LAK on r2SCAN geometries predicts that an O atom (bonded to 1 In and 3 Zn; 3.60 Å from the defect) at interstitial H (charge -1; as H on metal; nearest metals Zn at 1.6 Å, Ga at 2.4 Å, Ga at 2.6 Å, Zn at 3.3 Å and Zn at 3.4 Å) in a-InGaZnO4 obtained at a quenching rate of 270 K ps⁻¹ (remark: such values missed their lab check; a learned potential made the glass; usually not the lowest form at this charge; includes a lasting rearrangement of the glass) has a ¹⁷O QCC (C_Q) of 1.91 MHz.